Calculated properties

compound & space group & theory & E(VB) − E(VB−1) in the spin channel of the valence-band maximum [eV] \\
\hline
BiO8RuSc2 & Cmmm, #65 & r2SCAN & 0.04 \\